Simulation summary

Compound	Space group	System	Theory	Remark	Energy measured from that of the Cm ordering with an unlike-pair fraction of 64% [meV/atom]
Cd3PbSe2S2	P1	P1 ordered phase, 68% dissimilar pairs	HSE06 hybrid DFT	doubtful: it includes the strain energy of another functional's geometry	7.187